According to r2SCAN+rVV10, rhombohedral PtPdTiTe<sub>3</sub>Se<sub>3</sub> (space group R3, rhombohedral) has a highest zone-centre vibration of the computed cell of 264.1 cm⁻¹. According to HSE06, rhombohedral ZrMgN<sub>2</sub> (space group R-3m, rhombohedral) has a highest zone-centre vibration of the computed cell of 651.9 cm⁻¹.